DFT results

crystal & symmetry & functional & magnetic moment [μ_B/atom] \\
\hline
TlNiFeF$_{6}$ & C2/c, no. 15 & r²SCAN & 0.00 \\